{"compound": "Pt2Cu3", "space_group": "I4/mmm", "method": "DFT-r2SCAN", "density of states within about 0.2 eV of the Fermi level [states/eV per atom]": 0.461, "shear modulus (Hill average) [GPa]": 61.03, "Young's modulus (Hill average) [GPa]": 166.3, "elastic constant C11 [GPa]": 299.9, "elastic constant C12 [GPa]": 143.0, "elastic constant C13 [GPa]": 189.2}
{"compound": "Mg2PbCl6", "space_group": "P-31m", "system": "+3% biaxial strain in the (0001) plane", "method": "DFT-PBEsol", "remark": "doubtful", "hole mass (harmonic mean over directions) [m_e]": 1.100}
{"compound": "intermetallic Ag3CuRu2", "space_group": "Amm2", "system": "-1.5% biaxial strain in the (001) plane", "method": "DFT-r2SCAN", "volume [Å³ per atom]": 15.3}
{"compound": "MnNa2SiSe4", "space_group": "P-4", "method": "DFT-r2SCAN", "remark": "doubtful: it relaxed to a cell whose proportions differ from the given one's by over 8%", "volume [Å³ per atom]": 26.5}
{"compound": "Sc2S2Te", "space_group": "Immm", "system": "+1.5% biaxial strain in the (001) plane", "method": "DFT-PBEsol", "hole mass (harmonic mean over directions) [m_e]": 0.259, "energy relative to the unstrained cell [meV/atom]": 4.170, "mean in-plane stress, positive in tension [GPa]": 1.952}
{"compound": "BaCaZr2O6", "space_group": "P4/mmm", "system": "on the lattice of BaCaTi2O6", "method": "GW (G₀W₀@HSE06)", "calculated smallest direct gap [eV]": 5.698}
{"compound": "Ba2CdN2 (barium cadmium nitride)", "space_group": "I4/mmm", "system": "+1% uniaxial strain along [110], other dimensions held", "method": "HSE06@PBE", "calculated smallest direct gap [eV]": 1.215}
{"compound": "MgFe2B2 (magnesium iron boride)", "space_group": "I4/mmm", "method": "DFT-r2SCAN", "volume [Å³ per atom]": 10.0}
{"compound": "Sr2ZrTiN4 (strontium zirconium titanium nitride)", "space_group": "P4mm", "method": "DFT-PBEsol", "remark": "doubtful", "electron effective mass [electron masses]": 0.27}
{"compound": "La2NiSe4 (lanthanum nickel selenide)", "space_group": "Fmmm", "method": "DFT-HSE06", "largest spin moment on one atom [μB]": 1.311}
{"compound": "intermetallic Co2NiAl4", "space_group": "R-3m", "method": "DFT-r2SCAN", "volume [Å³ per atom]": 12.7}
{"compound": "CaV2Se4 (calcium vanadium selenide)", "space_group": "C2/m", "method": "DFT-PBEsol", "largest spin moment on one atom [μB]": 1.816}
{"compound": "MgInFeCl6 (magnesium indium iron chloride)", "space_group": "P312", "method": "MS-B86bl", "density of states within about 0.2 eV of the Fermi level [states/eV per atom]": 0.652, "spin polarisation near the Fermi level [%]": -45.78, "largest spin moment on one atom [μB]": 3.653}
{"compound": "intermetallic CoRh", "space_group": "Pnma", "method": "MS-B86bl", "formation energy [eV per atom]": 0.05}
{"compound": "Na2SiSe3", "space_group": "P21/c", "method": "DFT-PBEsol", "hole mass (harmonic mean over directions) [m_e]": 1.783}
{"compound": "NbPt5Pd2", "space_group": "I4/mmm", "method": "DFT-PBEsol", "formation energy [eV per atom]": -0.40}
{"compound": "intermetallic Ti2CoAu", "space_group": "P4/mmm", "method": "v2-sregTM", "density of states within about 0.2 eV of the Fermi level [states/eV per atom]": 1.139, "mean Fermi velocity [10⁵ m/s]": 2.750, "spin polarisation near the Fermi level [%]": 25.10, "largest spin moment on one atom [μB]": 1.164}
{"compound": "C12H8AgN5O3", "space_group": "C2", "system": "at 2 GPa", "method": "HSE06+D3(BJ)", "electron effective mass [electron masses]": 2.05}
{"compound": "BeCdHgSe3 (beryllium cadmium mercury selenide)", "space_group": "P3m1", "system": "+1% biaxial strain in the (0001) plane", "method": "DFT-HSE06", "strain normal to the (0001) plane [%]": -0.682}
{"compound": "intermetallic Co2RhNi2Al5", "space_group": "Amm2", "system": "+0.5% biaxial strain in the (010) plane", "method": "PET-OMat-S (machine-learned potential)", "energy relative to the unstrained cell [meV/atom]": 0.636, "mean in-plane stress, positive in tension [GPa]": 1.651}
{"compound": "TaTiN (tantalum titanium nitride)", "space_group": "P4/nmm", "method": "RPA@r2SCAN", "formation energy [eV per atom]": -0.82}
{"compound": "MgCd2ZnSe4 (magnesium cadmium zinc selenide)", "space_group": "P-42m", "method": "AM05", "shear modulus (Hill average) [GPa]": 16.12, "Young's modulus (Hill average) [GPa]": 43.84, "elastic constant C11 [GPa]": 64.78, "elastic constant C12 [GPa]": 45.98, "elastic constant C13 [GPa]": 45.97}
{"compound": "In6AlGaAs8 (indium aluminum gallium arsenide)", "space_group": "Amm2", "method": "DFT-r2SCAN", "hole mass (harmonic mean over directions) [m_e]": 0.077}
{"compound": "Cs4CdSc2Cl12 (cesium cadmium scandium chloride)", "space_group": "R-3m", "method": "DFT-r2SCAN", "formation energy [eV per atom]": -2.26}